Calculated properties

gaseous SiS2, name: silicon disulfide | binary-encounter-Bethe (BEB) theory on Hartree-Fock orbitals with an ωB97M-V threshold (remark: not checked against measurements) | total electron impact ionisation cross-section at 100 eV 9.27 Å² | total electron impact ionisation cross-section at 200 eV 6.83 Å² | total electron impact ionisation cross-section at 500 eV 3.77 Å² | total electron impact ionisation cross-section at 1000 eV 2.23 Å²
gaseous B(tBu)Cl2, name: (tert-butyl)dichloroborane | binary-encounter-Bethe (BEB) theory on Hartree-Fock orbitals with an ωB97M-V threshold (remark: not checked against measurements) | total electron impact ionisation cross-section at 100 eV 17.4 Å² | total electron impact ionisation cross-section at 200 eV 13.7 Å² | total electron impact ionisation cross-section at 500 eV 7.99 Å² | total electron impact ionisation cross-section at 1000 eV 4.82 Å²
gaseous AlCl2(NH2), name: amidodichloroaluminium | binary-encounter-Bethe (BEB) theory on Hartree-Fock orbitals with an ωB97M-V threshold (remark: not checked against measurements) | total electron impact ionisation cross-section at 100 eV 10.7 Å² | total electron impact ionisation cross-section at 200 eV 8.28 Å² | total electron impact ionisation cross-section at 500 eV 4.77 Å² | total electron impact ionisation cross-section at 1000 eV 2.86 Å²
gaseous tfac, name: the neutral radical of the trifluoroacetylacetonato ligand | binary-encounter-Bethe (BEB) theory on Hartree-Fock orbitals with an ωB97M-V threshold (remark: not checked against measurements) | total electron impact ionisation cross-section at 100 eV 13.5 Å² | total electron impact ionisation cross-section at 200 eV 11.9 Å² | total electron impact ionisation cross-section at 500 eV 7.65 Å² | total electron impact ionisation cross-section at 1000 eV 4.81 Å²